Calculated properties

[DFT-PBEsol] monoclinic strontium molybdenum oxide Sr₂MoO₅ (C2) (remark: doubtful): hole mass (harmonic mean over directions) = 3.081 m_e